1. NiGa intermetallic (#191): r²SCAN+rVV10 mean E_vac for a set of vacancies 1.85 eV